{"compound": "NiCoBaP2", "space_group": "No. 119", "system": "(100)-oriented surface, 3.8 Å thick film", "method": "PBEsol", "electronic density of states near the Fermi level (within about 0.2 eV) [states/eV per atom]": 0.974}
{"compound": "NbMo5PtAg", "space_group": "Pmm2", "method": "vdW-DF", "electronic density of states near the Fermi level (within about 0.4 eV) [states/eV per atom]": 1.011}
{"compound": "ZnAgY4", "space_group": "No. 123", "system": "(101)-oriented surface, 10.2 Å thick film", "method": "vdW-DF3-opt2", "calculated bandgap energy [eV]": 0.00}
{"compound": "FeMnTa2", "space_group": "No. 123", "method": "r²SCAN", "average volume per atom [Å³ per atom]": 14.2}
{"compound": "Zn2CdMgO4", "space_group": "No. 82", "system": "Ga substitutional on Cd (Ga_Cd), on 1 of 5 sublattice sites", "method": "MACE-MPA-0+D3(BJ) (machine-learned potential)", "substitutional energy [eV]": -1.63}
{"compound": "In3PdRu2Sc3", "space_group": "No. 189", "system": "(10-10)-oriented surface, 13.2 Å thick film", "method": "r²SCAN+SOC", "E_vac − EF [eV]": 3.82}
{"compound": "Sc8Te", "space_group": "P-62m", "system": "neutral Sc vacancy (13-fold site), 27-atom cell", "method": "PBEsol", "electronic density of states near the Fermi level (within about 0.4 eV) [states/eV per atom]": 1.283}
{"compound": "Fe3MgO4", "space_group": "No. 221", "method": "SevenNet-l3i5 (machine-learned potential)", "maximum phonon frequency at Γ (simulation cell) [cm^-1]": 398.9, "mixing enthalpy with respect to Fm-3m FeO and Fm-3m MgO [meV per atom]": 66.67}
{"compound": "CaPbBa2Se3S", "space_group": "No. 1", "method": "r²SCAN+rVV10", "remark": "doubtful: it includes the strain energy of another functional's geometry", "formation energy [eV atom⁻¹]": -1.94}
{"compound": "AuSrAs", "space_group": "No. 109", "system": "(110)-oriented surface, 6.2 Å thick film", "method": "HLE17", "calculated direct band gap [eV]": 0.753}
{"compound": "Pt3TeS2Se3", "space_group": "No. 8", "system": "neutral vacancy on the S sublattice (V_S) (site 2 of 2), 27-atom supercell", "method": "r²SCAN", "electronic density of states near the Fermi level (within about 0.4 eV) [states/eV per atom]": 0.263}
{"compound": "Sr2Cu3Al6", "system": "(10-10) film, about 13 Å thick (on the ordered crystal's own axes)", "method": "MGGAC", "E_vac − EF [eV]": 2.95}
{"compound": "Ba2H3I", "space_group": "No. 164", "system": "neutral F interstitial (F_i), 24-atom supercell", "method": "PBEsol", "net spin magnetic moment per cell [μB]": 1, "maximum site-projected spin moment [μB]": 0.529}
{"compound": "Al3Ag3Co", "space_group": "No. 160", "method": "r²SCAN", "electronic density of states near the Fermi level (within about 0.2 eV) [states/eV per atom]": 0.339, "maximum site-projected spin moment [μB]": 1.731}
{"compound": "In2AgAuNi", "space_group": "No. 156", "system": "(11-20)-oriented surface, 8.8 Å thick film", "method": "HISS", "calculated bandgap energy [eV]": 0.00}
{"compound": "CrMn4Ti3", "space_group": "No. 229", "method": "LDA", "remark": "doubtful: it includes the strain energy of another functional's geometry", "mixing enthalpy with respect to Im-3m Ti3Cr5 and Im-3m Ti3Mn5 [meV per atom]": -77.08}